Be3Mn2Ru (P-3m1) by DFT-r2SCAN → calculated Eg 0.0 eV
BiBr3I (F222) by DFT-HSE06 → calculated Eg 2.2 eV
CCl2N2S2 (Fmm2) by r2SCAN+D4 → calculated Eg 0.9 eV
O6Rb2SbTa (Fm-3m) by DFT-r2SCAN → calculated Eg 2.9 eV
CaGeO3 (R-3c) by DFT-HSE06 → calculated Eg 3.7 eV
PbPtBr6 (R-3) by DFT-HSE06 → calculated Eg 1.8 eV
Br2Zn (R-3m) by DFT-HSE06 → calculated Eg 4.4 eV
half-Heusler RuSbTa by DFT-HSE06 → calculated Eg 1.3 eV
NaCuTe (P4/nmm) by an optimally tuned hybrid with spin-orbit coupling → calculated Eg 2.0 eV
Br2S (P-1) by r2SCAN+D4 → calculated Eg 1.9 eV
F3Mn (C2/c) by DFT-HSE06 → calculated Eg 2.3 eV
CuNi2O3 (Cmcm) by DFT-r2SCAN → calculated Eg 0.8 eV